{"formula": "stannite Cu₂HgSiTe₄", "sg": "I4̄2m", "case": "Ru-for-Cu substitution (Ru_Cu), 1 in 8", "xc": "PBEsol+DMFT", "maximum PM-phase persistent d-shell moment [μ_B]": 1.456, "largest instantaneous d-electron local moment [μ_B]": 1.905}
{"formula": "orthorhombic CoSe₂", "sg": "Pnnm", "case": "(010) surface plane, 11.4 Å film", "xc": "PBEsol+DMFT", "maximum PM-phase persistent d-shell moment [μ_B]": 0.331, "largest instantaneous d-electron local moment [μ_B]": 1.445, "ratio of the quasiparticle effective mass to the band mass": 1.507}
{"formula": "D022 VPd3", "sg": "I4/mmm", "xc": "PBEsol+DMFT", "maximum PM-phase persistent d-shell moment [μ_B]": 1.051, "largest instantaneous d-electron local moment [μ_B]": 2.200}
{"formula": "P-Ti₃AlC", "case": "Br-for-C substitution (Br_C), 25% Br", "xc": "PBEsol+DMFT", "maximum PM-phase persistent d-shell moment [μ_B]": 0.176, "largest instantaneous d-electron local moment [μ_B]": 1.656}
{"formula": "Sr₂Ni₂As₂N", "sg": "C2/m", "case": "Ge-for-As substitution (Ge_As), 1 in 8", "xc": "PBEsol+DMFT", "maximum PM-phase persistent d-shell moment [μ_B]": 0.104, "largest instantaneous d-electron local moment [μ_B]": 1.081}
{"formula": "V-Fe-Pt compound V₃FePt₁₂", "sg": "P4/mmm", "case": "Au-for-Pt substitution (Au_Pt) (site 2 of 5), 8.33% Au", "xc": "PBEsol+DMFT", "maximum PM-phase persistent d-shell moment [μ_B]": 2.777, "largest instantaneous d-electron local moment [μ_B]": 2.892}
{"formula": "V₂Sn₂S₅Se₃", "sg": "Pm", "xc": "PBEsol+DMFT", "maximum PM-phase persistent d-shell moment [μ_B]": 0.958, "largest instantaneous d-electron local moment [μ_B]": 1.949}
{"formula": "CrMn2Ni", "sg": "Fm-3m", "case": "(110) surface, 4.0 Å film", "xc": "PBEsol+DMFT", "maximum PM-phase persistent d-shell moment [μ_B]": 3.524, "largest instantaneous d-electron local moment [μ_B]": 3.698}
{"formula": "ZrTiTe4", "sg": "P2/m", "case": "neutral Te-on-Ti antisite, 24-atom cell", "xc": "PBEsol+DMFT", "maximum PM-phase persistent d-shell moment [μ_B]": 0.134, "largest instantaneous d-electron local moment [μ_B]": 1.552}
{"formula": "CoPt3", "sg": "Pm-3m", "case": "Ni substituting for Co, 1 in 8", "xc": "PBEsol+DMFT", "maximum PM-phase persistent d-shell moment [μ_B]": 1.664, "largest instantaneous d-electron local moment [μ_B]": 1.930}
{"formula": "YScIrNi", "sg": "F-43m", "case": "(110) surface, 4.6 Å film", "xc": "PBEsol+DMFT", "maximum PM-phase persistent d-shell moment [μ_B]": 0.055, "largest instantaneous d-electron local moment [μ_B]": 0.982, "ratio of the quasiparticle effective mass to the band mass": 1.067}
{"formula": "CoNi2Cu2", "sg": "P-3m1", "xc": "PBEsol+DMFT", "maximum PM-phase persistent d-shell moment [μ_B]": 0.976, "largest instantaneous d-electron local moment [μ_B]": 1.658}